| formula | space group | case | functional | remark | axial part b of the tungsten-183 hyperfine interaction (A∥ = a_iso + 2b) [MHz] |
|---|---|---|---|---|---|
| monoclinic hafnium oxide | - | W_Hf-V_O associate, charge +2, spin 1, on the O site with 3 Hf at a mean 2.08 Å, about C1 symmetry, nucleus: W with 6 O at 1.93 to 2.23 Å, part of the defect and with the most spin | DD-PBE0 on HSE06 geometries | transition-metal guests' couplings missed their lab check; the orbital term is left out, and may be large; the isotropic part lacks core polarization | 13.7 |
| β-Ga2O3 | C2/m | W on Ga's site, charge +1, spin 1, on the Ga site with 6 O at a mean 2.00 Å, about C1 symmetry, nucleus: W with 6 O at 1.95 to 2.11 Å, part of the defect and with the most spin | PBEsol on HSE06 geometries | transition-metal guests' couplings missed their lab check; the orbital term is left out, and may be large; the isotropic part lacks core polarization | 16.3 |